cubic Ti<sub>7</sub>VN<sub>8</sub> in Fm-3m, dilute limit of Al doping by DFT-r2SCAN (remark: it replaces Ti; with a chemical potential of -2.86 eV for the replaced atom) => E<sub>sol</sub> relative to the pure solute element -1.43 eV
cubic Hf<sub>3</sub>Al<sub>3</sub>N in Fd-3m, dilute limit of Ag doping by DFT-r2SCAN (remark: it replaces Al; with a chemical potential of -0.55 eV for the replaced atom) => E<sub>sol</sub> relative to the pure solute element -0.46 eV
graphite (C) in P63/mmc, dilute Mn solute by r2SCAN+rVV10 (remark: it replaces C) => E<sub>sol</sub> relative to the pure solute element 4.72 eV, enthalpy of dissolution per solute atom at saturation 4.87 eV, volume change of the host lattice 4.1 Å³ per solute atom, solute magnetic moment 2.3 μB
Tm6Cu16Al7 in Fm-3m, dilute Pd solute by DFT-r2SCAN (remark: it replaces Cu; with a chemical potential of -0.22 eV for the replaced atom) => E<sub>sol</sub> relative to the pure solute element -1.24 eV
tetragonal SRO in I4/mcm, dilute limit of Pt doping by DFT-r2SCAN (remark: it replaces Ru; with a chemical potential of -1.12 eV for the replaced atom) => E<sub>sol</sub> relative to the pure solute element 1.05 eV
Ni3Sn4 in C2/m, dilute Nb solute by DFT-r2SCAN (remark: it replaces Sn; with a chemical potential of 0.0 eV for the replaced atom) => E<sub>sol</sub> relative to the pure solute element 0.72 eV
CsCl-type rhodium aluminide, dilute limit of Zn doping by DFT-r2SCAN (remark: it replaces Al; with a chemical potential of -2.33 eV for the replaced atom) => E<sub>sol</sub> relative to the pure solute element -1.50 eV
hexagonal Mg<sub>2</sub>Cu<sub>3</sub>Si in P6<sub>3</sub>/mmc, dilute limit of Ir doping by DFT-r2SCAN (remark: it replaces Cu; with a chemical potential of -0.28 eV for the replaced atom) => E<sub>sol</sub> relative to the pure solute element -1.16 eV
perovskite SrIrO<sub>3</sub>, dilute limit of Mn doping by DFT-r2SCAN (remark: it replaces Ir; with a chemical potential of 0.0 eV for the replaced atom) => E<sub>sol</sub> relative to the pure solute element -3.89 eV
AlB2-type titanium diboride, dilute limit of Cu doping by DFT-r2SCAN (remark: it replaces Ti; with a chemical potential of -3.35 eV for the replaced atom) => E<sub>sol</sub> relative to the pure solute element 1.92 eV
Mn23C6 in Fm-3m, dilute V solute on Mn's site by DFT-r2SCAN (remark: with a chemical potential of -0.07 eV for the replaced atom) => E<sub>sol</sub> relative to the pure solute element -0.63 eV
base-centered orthorhombic (BCO) nitinol, dilute limit of Ta doping by DFT-r2SCAN (remark: it replaces Ti; with a chemical potential of -0.27 eV for the replaced atom) => E<sub>sol</sub> relative to the pure solute element 0.17 eV